Crystal, Functional, Remark, Migration barrier of the pair of substitutional Ge and a vacancy on Ir sites (along [1-10]) [eV], Migration barrier of the pair of substitutional Ge and a vacancy on Ir sites (along [33-2]) [eV]
diffusion of Ge along the Σ11 (113)[1-10] symmetric tilt GB in fcc Ir, r2SCAN meta-GGA, this method missed its lab check, 1.62, 2.43